Calculated properties

Formula & System & Method & Remark & Core-level C 1s binding-energy shift (relative to C bonded to 3 C and Ru in gaseous Ru(EtCp)(dmpd), 1.42, 1.43, 1.50 and 2.23 Å from its heavy neighbours) [eV] \\
\hline
dried amorphous SiO2, with strained, exposed Si and 1.4 free OH per nm² & C atom (bonded to 3 C and Ru; one of 3 alike) of intact adsorbed (2,4-dimethylpentadienyl)(ethylcyclopentadienyl)ruthenium, coverage 0.69 per nm² & HSE06 ΔSCF on r²SCAN+rVV10 geometries & not checked against measurements; one small patch, and a learned potential made the glass; the surface is metastable, as it has a lower form & 1.86 \\